Crystal; Case; Method; Y-Cl distance (center to ligand) [Å]; Y-N distance [Å]; Cl-Y-Cl angle [degrees]; Smallest Cl-Y-N angle [degrees]; Largest Cl-Y-N angle [degrees]
gaseous YCl2(NiPr2)⁺; doublet, cation of: dichloro(diisopropylamido)yttrium; ωB97X-D3(BJ); 2.408; 2.308; 133; 113; 114